bare Ru(0001), reaction Hf(NMe2)4 → Hf(NMe2)3* + NMe2* (Hf(NMe2)4 = tetrakis(dimethylamido)hafnium) at a full inhibitor layer of octylphosphonic acid (bound by OctPO3H2 → PC8H18O3* + ½ H2; 5.7 per nm²), 1.57 nm² cell | rev-vdW-DF2//r²SCAN+rVV10 (remark: not checked against measurements; a structure isn't fully relaxed; a surface atom is drawn up, over an unknown barrier; from a constrained structure, not a true saddle) | transition-state energy (relative to the separated reactants): 6.90 eV | activation barrier (from the adsorbed state): 7.41 eV | shift of the transition-state energy by the inhibitor (inhibited less uninhibited surface, each at its best site): 9.46 eV
bare W(110), reaction Mo(cht)(CO)3 → Mo(cht)(CO)2* + CO* (Mo(cht)(CO)3 = tricarbonyl(cycloheptatriene)molybdenum) at a full inhibitor layer of butanal (bound by butanal → C4H7O* + ½ H2; 4.0 per nm²), less one molecule per cell,, 1.48 nm² cell | r²SCAN+rVV10 (remark: not checked against measurements; a higher saddle may lie on the way; from a constrained structure, not a true saddle; the inhibitors move aside, over an unknown barrier) | transition-state energy (relative to the separated reactants): -2.65 eV | activation barrier (from the adsorbed state): 0.55 eV | shift of the transition-state energy by the inhibitor (inhibited less uninhibited surface, each at its best site): 3.43 eV
TiN(111), with a full layer of F in the places of the next N, reaction F* + Hf(NEtMe)4 → NEtMe* + HfF(NEtMe)3 (Hf(NEtMe)4 = tetrakis(ethylmethylamido)hafnium), 0.93 nm² cell, gas at 10 Pa | transition-state theory on optB88-vdW//r²SCAN+rVV10 (remark: r2SCAN+rVV10 missed its lab check on sticking probabilities; a higher saddle may lie on the way; a structure isn't fully relaxed; crowded by its periodic images) | Arrhenius activation energy of the reaction from the adsorbed state (250 °C): 2.08 eV | log10 of the rate constant of the reaction from the adsorbed state in s⁻¹ (250 °C): -10.2 | log10 of the reverse rate constant in s⁻¹ (250 °C): -2.3 | log10 of the reaction probability per collision (250 °C): -18.2
bare amorphous HfO2, reaction Hf(NMe2)4 → Hf(NMe2)3* + NMe2* (Hf(NMe2)4 = tetrakis(dimethylamido)hafnium) at a full inhibitor layer of aniline (bound by aniline → C6H6N* + H*; 1.7 per nm²), less one molecule per cell,, 1.19 nm² cell | r²SCAN+rVV10 (remark: not checked against measurements; from a constrained structure, not a true saddle; one patch of a glass that a learned potential made; the constraint may raise the top; the reference layer relaxed to a lower form) | transition-state energy (relative to the separated reactants): -2.22 eV | activation barrier (from the adsorbed state): 1.00 eV | shift of the transition-state energy by the inhibitor (inhibited less uninhibited surface, each at its best site): 1.27 eV